Computed values

Q: What does ωB97M-V//r2SCAN+rVV10 give for the reaction N-H* + Si(nPr)Cl3 → N-Si(nPr)Cl2* + HCl (first ligand exchange) on β-Si3N4(0001) with 6.0 NH2 and 6.0 NH per nm² (1.50 nm² cell) (remark: not checked against measurements; other bonds change too)?
A: The E(separated products) − E(separated reactants) is -0.24 eV, the energy of reaction from isolated reactants to adsorbed products, before any product desorbs is -1.17 eV and the energy cost of desorbing the gaseous product from the surface is 0.92 eV.

Q: What does PBEsol give for wurtzite GaN with Mg on 25% of the cation sites and Sn on 25% of the cation sites (stress-free, one quasi-random Ga24Mg12Sn12N48 cell, single domain) (remark: not checked against measurements; the gap is narrow, which makes responses unsure)?
A: The e33 piezoelectric coefficient is 1.18 C/m2, the e31 piezoelectric coefficient is -0.53 C/m2, the e15 piezoelectric coefficient is -0.36 C/m2 and the e31,eff of a substrate-clamped thin film is -0.91 C/m2.

Q: What does HSE06 on r2SCAN geometries give for positive (interstitial-type) Frank partial with an Zn interstitial in elemental silicon (space group Fd-3m) (Burgers vector 1/3⟨111⟩, line along ⟨110⟩, fault plane (111), core structure: 5/7 ring, with every atom fourfold, one defect per 15.4 Å of line) (remark: the same calculation in r2SCAN missed its lab check)?
A: The defect–dislocation binding energy at EF = EV + 0.19 eV, positive for attraction is 0.91 eV and the defect–dislocation binding energy at EF = EV + 0.8 eV, positive for attraction is 1.51 eV.

Q: What does ωB97M-V/SMD//B3LYP-D4 with no outer waters give for [VO2(C2H3O2)(OH)]⁻ in aqueous solution (tetrahedral, singlet, ligand bound by 1 carboxyl O; ligand, in any protonation state: acetate)?
A: The Wiberg bond index between V and the carboxyl O of the ligand is 0.55, the smallest Wiberg bond order between V and an oxo ligand is 1.73, the largest V=O Wiberg bond index is 1.75 and the WBI(V–OH) is 0.82.

Task: estimate the PBEsol + defect scattering theory result for substitutional rhenium (Re(W)) in wolfram (space group Im-3m) (remark: spin-orbit coupling would change it).
Answer: dρ_0/dc (c → 0) 0.442 μΩ cm per at.%

Task: estimate the binary-encounter-Bethe (BEB) theory on Hartree-Fock orbitals with an ωB97M-V threshold result for gaseous IrCl4 (name: iridium tetrachloride) (remark: not checked against measurements; Hartree-Fock's electronic state may differ from DFT's).
Answer: total electron-impact ionization cross section at 12 eV 0.0550 Å², total electron-impact ionization cross section at 15 eV 1.28 Å², total electron-impact ionization cross section at 20 eV 4.97 Å², total electron-impact ionization cross section at 30 eV 10.2 Å², total electron-impact ionization cross section at 50 eV 14.7 Å² and total electron-impact ionization cross section at 70 eV 15.7 Å²

Q: What does HSE06 on r2SCAN geometries give for heavily nitrogen-doped 3C-SiC (F-43m, doping concentration 1.5×10²¹ cm⁻³, 3.12% Si-site substitution) (periodic array of neutral dopants, at the undoped r2SCAN lattice, site symmetry 3m, no spin-orbit coupling) (remark: not checked against measurements; one dopant per cell can't show mixed charge states)?
A: The number of itinerant carriers in the host bands per dopant is 0.00.

Q: What does r²SCAN give for an O atom (bonded to 2 Ga and 1 Zn; 3.68 Å from the defect) at an O vacancy (charge 0; the missing O was bonded to 1 In and 2 Zn; nearest metals Zn at 1.4 Å, In at 1.7 Å, Zn at 1.8 Å, In at 3.2 Å and Zn at 3.5 Å) in a-InGaZnO4 model prepared by cooling at 270 K/ps (remark: not checked against measurements; a learned potential made the glass; the structure isn't a minimum in HSE06; with the core hole its sign may differ)?
A: The initial-state O 1s core-level shift (CLS) from the mean O binding energy in the defect-free film is 0.38 eV and the initial-state O 1s core-level shift (CLS) from the same atom's binding energy in the pristine structure is -0.04 eV.